DFT results

amorphous InGaZnO4 with a low mass density of 5.53 g cm⁻³, In atom (neighbours O at 2.06, 2.13, 2.14, 2.19 and 2.22 Å; nearest metal Ga at 3.00 Å; 3.96 Å from the defect) at an O vacancy (charge +2; the missing O was bonded to 3 In and 1 Ga; nearest metals In at 1.7 Å, Ga at 2.5 Å, In at 2.5 Å, In at 2.6 Å and Zn at 3.0 Å) / r2SCAN (remark: not checked against measurements; a learned potential made the glass; includes a lasting rearrangement of the glass; without the cell's charged background, about 0.2 eV higher per unit of positive charge; with the core hole its sign may differ) / initial-state ΔBE(In 1s) vs. the In mean in the defect-free film 0.25 eV / initial-state In 1s core-level binding energy shift relative to the same atom in the defect-free structure 0.50 eV